Computed values

Compound & System & Method & Remark & Result \\
\hline
the gas-phase reaction [BH2Br]2 → 2 BH2Br & - & a collision-limit estimate on PBE0-D3(BJ) & not checked against measurements & log₁₀ of the upper-bound high-pressure-limit rate coefficient in s⁻¹ at 200 °C 5.7; log₁₀ of the upper-bound high-pressure-limit rate coefficient in s⁻¹ at 300 °C 7.9; log₁₀ of the upper-bound high-pressure-limit rate coefficient in s⁻¹ at 400 °C 9.4 \\
gas-phase reaction InCl3(CO) → InCl3 + CO & - & a collision-limit estimate on ωB97M(2)//PBE0-D3(BJ) & not checked against measurements & log₁₀ of the upper-bound high-pressure-limit rate coefficient in s⁻¹ at 200 °C 12.7 \\
the gas-phase reaction InH2(CF3) → InH2 + CF3 & - & a collision-limit estimate on CCSD(T)//PBE0-D3(BJ) & not checked against measurements & log₁₀ of the upper-bound high-pressure-limit rate coefficient in s⁻¹ at 200 °C -12.1; log₁₀ of the upper-bound high-pressure-limit rate coefficient in s⁻¹ at 300 °C -7.0; log₁₀ of the upper-bound high-pressure-limit rate coefficient in s⁻¹ at 400 °C -3.5 \\
gas-phase reaction MoCl5(NMe3) → MoCl5 + NMe3 & - & a collision-limit estimate on ωB97M-V//PBE0-D3(BJ) & not checked against measurements & log₁₀ of the upper-bound high-pressure-limit rate coefficient in s⁻¹ at 200 °C 9.0; log₁₀ of the upper-bound high-pressure-limit rate coefficient in s⁻¹ at 300 °C 10.7; log₁₀ of the upper-bound high-pressure-limit rate coefficient in s⁻¹ at 400 °C 11.8 \\
gas-phase reaction Ru(CO)4(PEt3) → Ru(CO)4 + PEt3 & - & a collision-limit estimate on PBE0-D3(BJ) & not checked against measurements & log₁₀ of the upper-bound high-pressure-limit rate coefficient in s⁻¹ at 200 °C -3.2; log₁₀ of the upper-bound high-pressure-limit rate coefficient in s⁻¹ at 300 °C 0.9; log₁₀ of the upper-bound high-pressure-limit rate coefficient in s⁻¹ at 400 °C 3.7 \\
gas-phase reaction SbMe2Ph → SbMe2 + Ph & - & a collision-limit estimate on CCSD(T)//PBE0-D3(BJ) & not checked against measurements & log₁₀ of the upper-bound high-pressure-limit rate coefficient in s⁻¹ at 200 °C -13.3; log₁₀ of the upper-bound high-pressure-limit rate coefficient in s⁻¹ at 300 °C -7.6; log₁₀ of the upper-bound high-pressure-limit rate coefficient in s⁻¹ at 400 °C -3.7 \\
the gas-phase reaction Zr(NMe2)3 → Zr(NMe2)2 + NMe2 & - & a collision-limit estimate on ωB97M(2)//PBE0-D3(BJ) & not checked against measurements; a ground state's spin is unsure & log₁₀ of the upper-bound high-pressure-limit rate coefficient in s⁻¹ at 200 °C -23.4; log₁₀ of the upper-bound high-pressure-limit rate coefficient in s⁻¹ at 300 °C -16.0; log₁₀ of the upper-bound high-pressure-limit rate coefficient in s⁻¹ at 400 °C -10.8 \\
the gas-phase reaction TeMeF → TeMe + F & - & a collision-limit estimate on CCSD(T)//PBE0-D3(BJ) & not checked against measurements; spin-orbit coupling is treated only roughly & log₁₀ of the upper-bound high-pressure-limit rate coefficient in s⁻¹ at 200 °C -21.5; log₁₀ of the upper-bound high-pressure-limit rate coefficient in s⁻¹ at 300 °C -14.9; log₁₀ of the upper-bound high-pressure-limit rate coefficient in s⁻¹ at 400 °C -10.3 \\
gas-phase reaction Ni(MeCp)(allyl) → Ni(MeCp) + allyl & - & a collision-limit estimate on PBE0-D3(BJ) & not checked against measurements & log₁₀ of the upper-bound high-pressure-limit rate coefficient in s⁻¹ at 200 °C -12.4; log₁₀ of the upper-bound high-pressure-limit rate coefficient in s⁻¹ at 300 °C -6.7; log₁₀ of the upper-bound high-pressure-limit rate coefficient in s⁻¹ at 400 °C -2.8 \\
the gas-phase reaction Cr(hfac)3 → Cr(hfac)2 + hfac & hfac: hexafluoroacetylacetonato & a collision-limit estimate on PBE0-D3(BJ) & not checked against measurements & log₁₀ of the upper-bound high-pressure-limit rate coefficient in s⁻¹ at 200 °C -13.5; log₁₀ of the upper-bound high-pressure-limit rate coefficient in s⁻¹ at 300 °C -7.2; log₁₀ of the upper-bound high-pressure-limit rate coefficient in s⁻¹ at 400 °C -2.9 \\
gas-phase reaction GaMe2(vinyl) → GaMe2 + vinyl & - & a collision-limit estimate on ωB97M(2)//PBE0-D3(BJ) & not checked against measurements & log₁₀ of the upper-bound high-pressure-limit rate coefficient in s⁻¹ at 200 °C -21.0; log₁₀ of the upper-bound high-pressure-limit rate coefficient in s⁻¹ at 300 °C -14.1; log₁₀ of the upper-bound high-pressure-limit rate coefficient in s⁻¹ at 400 °C -9.2 \\
gas-phase reaction WMe6 → WMe5 + Me & - & a collision-limit estimate on CCSD(T)//PBE0-D3(BJ) & not checked against measurements & log₁₀ of the upper-bound high-pressure-limit rate coefficient in s⁻¹ at 200 °C 2.6; log₁₀ of the upper-bound high-pressure-limit rate coefficient in s⁻¹ at 300 °C 5.5; log₁₀ of the upper-bound high-pressure-limit rate coefficient in s⁻¹ at 400 °C 7.6 \\
gas-phase reaction Zr(NMe2)3(Me-amd) → Zr(NMe2)3 + Me-amd & Me-amd: N,N'-dimethylacetamidinato & a collision-limit estimate on ωB97M-V//PBE0-D3(BJ) & not checked against measurements & log₁₀ of the upper-bound high-pressure-limit rate coefficient in s⁻¹ at 200 °C -29.9; log₁₀ of the upper-bound high-pressure-limit rate coefficient in s⁻¹ at 300 °C -21.2; log₁₀ of the upper-bound high-pressure-limit rate coefficient in s⁻¹ at 400 °C -15.1 \\
the gas-phase reaction SiCl2(OH2) → SiCl2 + H2O & - & a collision-limit estimate on ωB97M(2)//PBE0-D3(BJ) & not checked against measurements; at the collision or kT/h limit & log₁₀ of the upper-bound high-pressure-limit rate coefficient in s⁻¹ at 400 °C 13.1 \\
gas-phase reaction WCl5(OMe) → WCl5 + OMe & - & a collision-limit estimate on PBE0-D3(BJ) & not checked against measurements; spin-orbit coupling is treated only roughly & log₁₀ of the upper-bound high-pressure-limit rate coefficient in s⁻¹ at 200 °C -9.4; log₁₀ of the upper-bound high-pressure-limit rate coefficient in s⁻¹ at 300 °C -4.5; log₁₀ of the upper-bound high-pressure-limit rate coefficient in s⁻¹ at 400 °C -1.1 \\
gas-phase reaction Mg(SiMe3)Cl → MgCl + SiMe3 & - & a collision-limit estimate on ωB97M-V//PBE0-D3(BJ) & not checked against measurements & log₁₀ of the upper-bound high-pressure-limit rate coefficient in s⁻¹ at 200 °C -9.0; log₁₀ of the upper-bound high-pressure-limit rate coefficient in s⁻¹ at 300 °C -4.3; log₁₀ of the upper-bound high-pressure-limit rate coefficient in s⁻¹ at 400 °C -1.0 \\
gas-phase reaction GaMe2(CF3) → GaMe(CF3) + Me & - & a collision-limit estimate on CCSD(T)//PBE0-D3(BJ) & not checked against measurements & log₁₀ of the upper-bound high-pressure-limit rate coefficient in s⁻¹ at 200 °C -18.3; log₁₀ of the upper-bound high-pressure-limit rate coefficient in s⁻¹ at 300 °C -12.1; log₁₀ of the upper-bound high-pressure-limit rate coefficient in s⁻¹ at 400 °C -7.7 \\
gas-phase reaction ZrCl2(OiPr)2 → ZrCl2(OiPr) + OiPr & - & a collision-limit estimate on r2SCAN-D4//PBE0-D3(BJ) & not checked against measurements & log₁₀ of the upper-bound high-pressure-limit rate coefficient in s⁻¹ at 200 °C -31.7; log₁₀ of the upper-bound high-pressure-limit rate coefficient in s⁻¹ at 300 °C -22.6; log₁₀ of the upper-bound high-pressure-limit rate coefficient in s⁻¹ at 400 °C -16.2 \\
gas-phase reaction ZnCl2(C2H4) → ZnCl2 + C2H4 & - & a collision-limit estimate on PBE0-D3(BJ) & not checked against measurements; a ligand is only loosely held; at the collision or kT/h limit & log₁₀ of the upper-bound high-pressure-limit rate coefficient in s⁻¹ at 400 °C 13.1 \\
the gas-phase reaction InCl2(acac) → InCl2 + acac & acac: acetylacetonato & a collision-limit estimate on ωB97M-V//PBE0-D3(BJ) & not checked against measurements & log₁₀ of the upper-bound high-pressure-limit rate coefficient in s⁻¹ at 200 °C -19.5; log₁₀ of the upper-bound high-pressure-limit rate coefficient in s⁻¹ at 300 °C -12.5; log₁₀ of the upper-bound high-pressure-limit rate coefficient in s⁻¹ at 400 °C -7.5 \\
gas-phase reaction NbCl4(NH2) → NbCl4 + NH2 & - & a collision-limit estimate on PBE0-D3(BJ) & not checked against measurements & log₁₀ of the upper-bound high-pressure-limit rate coefficient in s⁻¹ at 200 °C -11.2; log₁₀ of the upper-bound high-pressure-limit rate coefficient in s⁻¹ at 300 °C -6.1; log₁₀ of the upper-bound high-pressure-limit rate coefficient in s⁻¹ at 400 °C -2.5 \\
gas-phase reaction HfCp(NH2)3 → HfCp(NH2)2 + NH2 & - & a collision-limit estimate on PBE0-D3(BJ) & not checked against measurements & log₁₀ of the upper-bound high-pressure-limit rate coefficient in s⁻¹ at 200 °C -26.4; log₁₀ of the upper-bound high-pressure-limit rate coefficient in s⁻¹ at 300 °C -18.6; log₁₀ of the upper-bound high-pressure-limit rate coefficient in s⁻¹ at 400 °C -13.1 \\
gas-phase reaction [In(OiPr)]2 → 2 In(OiPr) & - & a collision-limit estimate on r2SCAN-D4//PBE0-D3(BJ) & not checked against measurements & log₁₀ of the upper-bound high-pressure-limit rate coefficient in s⁻¹ at 200 °C 2.6; log₁₀ of the upper-bound high-pressure-limit rate coefficient in s⁻¹ at 300 °C 5.6; log₁₀ of the upper-bound high-pressure-limit rate coefficient in s⁻¹ at 400 °C 7.8 \\
the gas-phase reaction SiCl3(OH) → SiCl2(OH) + Cl & - & a collision-limit estimate on ωB97M-V//PBE0-D3(BJ) & not checked against measurements & log₁₀ of the upper-bound high-pressure-limit rate coefficient in s⁻¹ at 200 °C -34.8; log₁₀ of the upper-bound high-pressure-limit rate coefficient in s⁻¹ at 300 °C -25.7; log₁₀ of the upper-bound high-pressure-limit rate coefficient in s⁻¹ at 400 °C -19.3 \\